DFT results

Q: What does HSE06 give for monoclinic GaScAg2Se2Te2 (C2, No. 5)?
A: The calculated smallest direct gap is 2.184 eV.

Q: What does SCAN give for orthorhombic TlLiNa2I4 (Cmmm, No. 65) (-1% biaxial strain in the (010) plane)?
A: The calculated smallest direct gap is 3.636 eV.

Task: estimate the HISS+SOC result for Si2GeSn (P3m1) (remark: doubtful).
Answer: calculated smallest direct gap 0.312 eV

Q: What does HSE06 give for trigonal Cd2MgS2Te (P3m1, No. 156) (at 6 GPa)?
A: The calculated smallest direct gap is 1.039 eV.